Simulation summary

Compound & System & Method & Remark & Energy released on binding a free Se atom, with the defect in charge state +2 both before and after [eV] & E$_{bind}$ of Se (isolated-atom reference, positive = stable against loss of the atom), E$_{F}$ at the amorphous InGaZnO$_{4}$ VBM [eV] & Se binding energy with E$_{F}$ at midgap of a-InGaZnO$_{4}$ (free-atom reference, positive = bound) [eV] & Selenium binding energy (positive when bound, relative to the free atom) for E$_{F}$ at the bottom of the conduction band of amorphous InGaZnO$_{4}$ [eV] \\
\hline
V_O with added Se near the a-SiO$_{2}$/a-InGaZnO$_{4}$ interface (model 2) & 0.5 Å into the a-InGaZnO$_{4}$ from interface 1 & HSE06 & one site in one model; includes a wider rearrangement of the stack; a lower structure may be missing; not checked against measurements & 2.05 & 2.05 & 2.05 & 3.98 \\